formula & symmetry & theory & formation energy [eV/atom] \\
\hline
Sc$_{2}$InC & R3m & PET-OMAD-S (machine-learned potential) & -0.59 \\
ordered Cd$_{0.75}$Hg$_{0.25}$Se$_{0.75}$Te$_{0.25}$ & P3m1 & DFT-r2SCAN & -0.59 \\